* Sc3ZnGa2 in P4/mmm: HSE06 N(E) within ~0.4 eV of EF 0.396 states/eV per atom
* SnGe4 in Cm, neutral Ge vacancy (site 3 of 8), 30-atom cell: r2SCAN+rVV10 (remark: doubtful: a label or description may not fit the structure that was computed) N(E) within ~0.4 eV of EF 0.207 states/eV per atom
* tetragonal intermetallic Rh4Al in I4/m: PBEsol N(E) within ~0.4 eV of EF 0.952 states/eV per atom, G_VRH 118.1 GPa, Young's modulus E in the Hill approximation 306.7 GPa, elastic constant C11 375.4 GPa, elastic constant C12 191.6 GPa, elastic constant C13 199.2 GPa
* hexagonal yttrium ruthenium phosphide (YRu6P4) in P-6m2, neutral ruthenium-site vacancy (12-fold site), 33-atom simulation cell: HSE06 (remark: doubtful: the average over energy may be far from the value at the Fermi level itself, and can even change the other way) N(E) within ~0.4 eV of EF 0.340 states/eV per atom
* orthorhombic intermetallic Mg3TaTi2Os6 in Cmmm: r2SCAN N(E) within ~0.4 eV of EF 0.796 states/eV per atom, G_VRH 94.62 GPa, Young's modulus E in the Hill approximation 244.6 GPa, excess enthalpy over a mechanical mixture of P4/mmm MgTaOs2 and P4/mmm MgTiOs2 -3.143 meV per atom, polycrystalline Poisson's ratio ν (Hill average) 0.292, isotropic aggregate VP 4.847 km s⁻¹
* orthorhombic intermetallic MoRu5 in Amm2: r2SCAN+SOC N(E) within ~0.4 eV of EF 0.841 states/eV per atom
* trigonal intermetallic Y3Rh2AuIn3 in P31m: TPSS N(E) within ~0.4 eV of EF 0.634 states/eV per atom
* delta-AuSn in P63/mmc, Ta substituting for Sn, 1 in 16: LDA N(E) within ~0.4 eV of EF 0.435 states/eV per atom
* hexagonal NbB2: rev-vdW-DF2 N(E) within ~0.4 eV of EF 0.320 states/eV per atom
* monoclinic Sc4SbBi3 in P2/c: HSE06 N(E) within ~0.4 eV of EF 0.127 states/eV per atom
* monoclinic hafnium tantalum niobium carbide (Hf3TaNb3C7) in Cm, neutral hafnium-site vacancy (site 3 of 3), 42-atom simulation cell: HSE06 N(E) within ~0.4 eV of EF 0.199 states/eV per atom
* Co3N in P6322: PBEsol N(E) within ~0.4 eV of EF 1.246 states/eV per atom, spin polarisation in the vicinity of the Fermi level -42.99 %, maximum site-projected spin moment 0.841 μB